crystal & case & method & remark & polar displacement of the metals along the armchair axis at s = 0.13 Å [Å] & polar displacement of the metals along the armchair axis at s = 0.25 Å [Å] & polar displacement of the metals along the armchair axis at s = 0.38 Å [Å] & polar displacement of the metals along the armchair axis at s = 0.51 Å [Å] & polar displacement of the metals along the armchair axis at s = 0.61 Å [Å] & polar displacement of the metals along the armchair axis at s = 0.7 Å [Å] \\
\hline
an SnS-type monolayer of PbGeTe2 (Ge and Te above, Pb and Te below) & uniform polarization reversal at fixed lattice, s is the path length over all atoms & r2SCAN+rVV10 & not checked against measurements & 0.27 & 0.20 & 0.11 & 0.00 & -0.08 & -0.15 \\